Simulation summary

Within DFT-PBEsol, a neutral Ag vacancy in La2YAg (C2/m) (32-atom cell, from the pure elements) is found to have a ΔEf of 1.27 eV.

Within PET-OMAD-S (machine-learned potential), neutral V_Si (5-fold site) in tetragonal Pt4MgCa2Si3 (P-4m2, No. 115) (30-site supercell, all Δμ = 0 relative to the elemental phases) is found to have a ΔEf of 2.06 eV.

Neutral Ti_Co (site 4 of 4) in orthorhombic Co8NbTa2Ti (Pmm2, No. 25) (24-site supercell, all Δμ = 0 relative to the elemental phases) was studied in SevenNet-0 (machine-learned potential), where its ΔEf equals 0.09 eV.

Within r2SCAN-L, a neutral Sr-on-Ca antisite in Sr2CaNbO6 (P21/c) (40-atom cell, from the pure elements) (remark: doubtful: it includes the strain energy of another functional's geometry) is found to have a ΔEf of 0.86 eV.